First-principles data

| crystal | symmetry | theory | band center of the strongest IR absorption [cm-1] | integrated IR intensity (strongest peak) [km/mol] | total integrated IR intensity [km/mol] | highest polar LO phonon frequency [cm-1] |
|---|---|---|---|---|---|---|
| orthorhombic trilithium hexafluoroferrate | - | r2SCAN+U and HSE06 | 470 | 262 | 3280 | 647 |
| In(TeO3)Cl | #14 | r2SCAN+rVV10 and r2SCAN | 658 | 676 | 3906 | 803 |
| Na3Sr(CO3)(PO4) | P21 | r2SCAN | 1479 | 1235 | 6211 | 1536 |
| Si2BP | #122 | r2SCAN | 733 | 976 | 2258 | 795 |
| orthorhombic perovskite NdTiO3 | - | r2SCAN+U and HSE06 | 350 | 884 | 5180 | 681 |
| GaAl3O6 | #148 | r2SCAN | 552 | 3129 | 7992 | 857 |
| GdMoO4Cl | #12 | r2SCAN and HSE06 | 765 | 1533 | 5579 | 1000 |
| Nb2S9 | #2 | r2SCAN+rVV10 and r2SCAN | 305 | 116 | 655 | 556 |
| LiH2PO4 | Pna21 | r2SCAN | 2693 | 2562 | 9051 | 3289 |
| KClO3 | Pnma | r2SCAN | 963 | 614 | 1485 | 1043 |
| dibismuth tetroxide | #26 | r2SCAN | 246 | 830 | 2461 | 648 |
| Ca2MnNb2O8 | #15 | r2SCAN+U and HSE06 | 454 | 1993 | 12953 | 825 |